At the r²SCAN level, nickel impurity at the Σ5 (210)[001] symmetric tilt boundary in fcc copper (solute in place of Cu, solute density per area 7.0 nm⁻²) (remark: the solute's site lies off the boundary plane) shows a shortest Ni-Cu distance of 2.38 Å, a Bader charge of the Ni solute of -0.07 e and an expansion normal to the boundary, relative to the clean one of -0.12 Å.